[DFT (r2SCAN)] P21/c monoclinic phase of ZrO₂ with Bi dopants at 6.25% of cation sites and charge-neutralizing O vacancies at 1.56% of sites, fully relaxed, single Zr₃₀Bi₂O₆₃ SQS (remark: not checked against measurements): mean optical permittivity = 4.95
[DFT (PBEsol)] zinc-blende GaAs (F4̄3m), arsenic monovacancy (V_As), charge state +1 (remark: a lower structure may have been missed; this charge state may not be the stable one): distance from the vacant site to Ga (the 2 nearest Ga) = 2.01 Å, distance from the vacant site to Ga (the 3rd to 4th nearest Ga) = 2.86 Å
[r²SCAN+rVV10] W_5 cluster on the clean TaC(100) surface, prior to any reaction with the substrate (remark: this method missed its lab check; the program warned about an electronic state): energy of the heaped or upright form less the flat-lying form = -0.56 eV
[r²SCAN-D4//PBE0-D3(BJ)] the gas-phase reaction La(dmap)3 → La(dmap)2 + dmap, dmap: 1-dimethylamino-2-propoxo (remark: not checked against measurements; the functionals disagree widely): bond dissociation enthalpy at 298 K = 469.8 kJ/mol
[r²SCAN+rVV10] α-cristobalite SiO₂(101) at a surface fluorine density of 4.9 nm⁻², ligand transfer F* + AlCl(CH3)2 → CH3* + AlFCl(CH3), which hands CH3 to a top Si atom (originally bonded to 3 O and 1 F), 1.63 nm² surface cell: C-Si distance at the transition state (a bond that the reaction forms) = 2.15 Å, Al-F distance at the transition state (a bond that the reaction forms) = 1.81 Å, Al-C distance at the transition state (a bond that the reaction breaks) = 2.08 Å, F-Si distance at the transition state (a bond that the reaction breaks) = 1.78 Å, lower bound on the transition state's imaginary frequency = 29 cm-1
[B2GP-PLYP-D3(BJ)//ωB97X-D3(BJ)] gas-phase electron-impact dissociative ionization e + CHF₂CF₂ → C₂F₄⁺ + H + 2e, parent molecule: 1,1,2,2-tetrafluoroethyl radical (remark: not checked against measurements): thermochemical threshold energy at 0 K = 12.00 eV
[scalar-relativistic CCSD(T)] sulfur–barium neutral-atom pair in isolation, pair energy minus the sum of the isolated-atom energies, lowest state found (remark: not checked against measurements): interaction energy (1.5 Å apart) = 22.91 eV, interaction energy (1.6 Å apart) = 14.61 eV, interaction energy (1.8 Å apart) = 4.625 eV, interaction energy (2 Å apart) = -0.447 eV, interaction energy (2.2 Å apart) = -2.864 eV
[transition-state theory on PBEsol with r²SCAN+rVV10's prefactor] isolated Ti adatom at a close-packed step edge of Cu(100) (remark: the same calculation in r2SCAN+rVV10 missed its lab check on barriers): rate per path of descending the step by a hop (25 °C) = 9.4e-08 s⁻¹, rate per path of descending the step by a hop (100 °C) = 0.00086 s⁻¹, rate per path of descending the step by a hop (250 °C) = 28 s⁻¹, rate per path of descending the step by a hop (400 °C) = 8800 s⁻¹
[r²SCAN ΔSCF on r²SCAN+rVV10 geometries] pristine cobalt (0001) substrate, surface Co atom (bonded to 9 Co, and to Cl of the adsorbate; 0.1 Å above the adsorbate-free surface's top heavy atom; one of 6 alike) beside reacted Cl2 (split into 2 × Cl (on Co)), surface concentration Γ = 1.19 nm⁻² (remark: its calibration, in a metal, may not carry over; other products may be lower; about the mean of a spin-split line): core-level Co 2p3/2 binding energy (from the Fermi level, calibrated to one measured line) = 778.23 eV
[r²SCAN+rVV10] hydroxylated (0001) surface of α-Al₂O₃ at a bridging OH coverage of 15.3 nm⁻², band of the O-H stretch of weakly hydrogen-bonded OH bonded to two Al (the lower in wavenumber of 2 such; one mode per cell) at the reacting site after the step O-H* + MoOCl4 → O-MoOCl3* + HCl, cell area 1.4 nm² (remark: the product may have lower forms): mean length of the stretching bonds = 0.972 Å, Cartesian force constant between the bond's two atoms (along the bond) = 44.0 eV/Å², hydrogen-bond length from H to Cl = 2.29 Å
[rev-vdW-DF2] reaction Cu(dmap)2* → Cu(CH3N(CH3)CH2CH(CH2)O)(dmap)* + H* on Al-terminated θ-CuAl2(001) precovered with 15.9 Al per nm², 1.83 nm² cell, dmap: 1-dimethylamino-2-propoxide (remark: this method missed its lab check on clean surfaces' barriers; an adsorbed state may be short-lived; the surface itself rearranges; only an estimate, as no saddle converged): activation barrier from the adsorbed reactant = 2.10 eV
[hybrid DFT (HSE06)] ordered In₀.₇₅Al₀.₂₅As (P4̄3m), Sb_In defect, alloy with ordered site occupancies: distance from the Sb atom to its nearest neighbour, As (charge +2) = 2.62 Å, displacement of the Sb atom from the lattice site (charge +2) = 0.01 Å